formula, symmetry, case, functional, remark, magnetic moment [μB per atom]
PtGdSi, "I4_1md, No. 109", -, DFT (r2SCAN), -, 2.44
Ni2Co3Ir, "P3m1, No. 156", "(11-20) facet, 5.1 Å film", HISS, "doubtful: the run may have ended in a false, metastable or unconverged electronic or spin state", 1.49